Simulation summary

[optB86b-vdW] bilayer of GaSe-type In2SeTe (Se-In-In-Te from the bottom) in AbbA BccB stacking, stacking order: bottom → top, anions: uppercase (remark: not checked against measurements): valence band maximum relative to the vacuum above = -5.252 eV, conduction band minimum relative to the vacuum above = -4.472 eV
[HSE06 on r2SCAN geometries] a-In-Zn-O (cation ratio In:Zn = 1:3), O atom (bonded to 2 In and 2 Zn at 1.92 to 2.28 Å), non-defective cell, melt-quench realization 6 (remark: such values missed their lab check; a learned potential made the glass): quadrupole coupling C_Q of ¹⁷O = -2.59 MHz
[r2SCAN on HSE06 geometries] zincite (zinc(II) oxide), complex formed by copper incorporated on the zinc sublattice and lithium incorporated on the zinc sublattice, charge 0, spin 1, about Cs symmetry, nucleus: Zn with 4 O at 1.96 to 1.97 Å, 3.21 Å from the atom with the most spin, mean of 2 alike (remark: the isotropic part lacks core polarization): isotropic ⁶⁷Zn hyperfine coupling a = -5.17 MHz, axial ⁶⁷Zn hyperfine coupling b (A∥ = a + 2b) = -0.54 MHz
[r2SCAN] interstitial H in amorphous In-Ti oxide (In:Ti = 5:1), charge +1, as a hydroxyl whose O is bonded to In at 2.21 Å, In at 2.24 Å, with the next O 1.97 Å from H (remark: a learned potential made the glass; this method's wavenumbers just missed their lab check): harmonic O-H stretch wavenumber = 3534 cm-1, O-H bond length = 0.975 Å, Bader charge of H = 0.57 e
[DD-r2SCAN] cubic gallium(III) phosphide, complex formed by cadmium incorporated on the gallium sublattice and a vacant gallium site, ground-state structure at each charge state q (remark: the pair may not be bound; not checked against measurements): transition level above valence band (-2/-3) = 1.27 eV, pressure coefficient of the transition level's height above the valence band (-2/-3) = 47 meV/GPa, pressure coefficient of the transition level's depth below the conduction band (-2/-3) = -65 meV/GPa
[RPBE on rescaled r2SCAN geometries] MoSi2 (I4/mmm), free-standing 2.94 nm thick (110) film, 13 atomic layers, with 5.6 O atoms/nm² adsorbed in an ordered layer on the top face, 300 K, current along [1-1-1] (remark: not checked against measurements): ballistic conductance per width (Fermi level shifted by -0.2 eV) = 6.36 G₀/nm, ballistic conductance per width (Fermi level shifted by -0.1 eV) = 6.09 G₀/nm, ballistic conductance per width (Fermi level shifted by +0.1 eV) = 9.11 G₀/nm, ballistic conductance per width (Fermi level shifted by +0.2 eV) = 9.48 G₀/nm
[HSE06] alpha-gallium(III) nitride, complex formed by sulfur incorporated on the nitrogen sublattice and a vacant gallium site, ground-state structure at each charge state q (remark: the spin is unsure; its two charges lie on unlike sites or axes; not checked against measurements): transition level above the valence band top at a hydrostatic volume change of -1.5% (+1/0) = 1.133 eV, transition level above the valence band top at a hydrostatic volume change of +1.5% (+1/0) = 1.172 eV, transition level above the valence band top at -2% biaxial strain in the (001) plane (+1/0) = 0.913 eV, transition level above the valence band top at +2% biaxial strain in the (001) plane (+1/0) = 1.274 eV, transition level above the valence band top at -1% strain under uniaxial stress along [100] in the most favourable orientation (+1/0) = 1.043 eV, transition level above the valence band top at +1% strain under uniaxial stress along [100] in the most favourable orientation (+1/0) = 1.143 eV
[r2SCAN+rVV10] OH-terminated α-cristobalite SiO2(101) with 4.9 single Si-OH groups per nm², band of the O-H stretch of weakly hydrogen-bonded OH bonded to Si (3 modes per cell) at the reacting site after the step O-SiMe3* + Si2Cl6 → O-Si(SiCl3)Cl2* + SiMe3Cl (earlier: SiMe3(NMe2) binds at O-H and loses NMe2 as HNMe2; SiCl3 = trichlorosilyl), computational cell 1.6 nm² in area (remark: not checked against measurements; the product may have lower forms): infrared intensity (per cell, field normal to the surface) = 100 km/mol